{"compound": "m-hafnium dioxide", "system": "Rh interstitial, net spin 0 μB at charge +3 and 1 μB at charge +2", "method": "DD-r²SCAN", "remark": "a lower electronic state was found; from an extrapolated curve; such barriers missed their lab check, and real ones can be far lower", "classical capture barrier from the configuration-coordinate curves (electron capture at charge +3) [eV]": 1.26}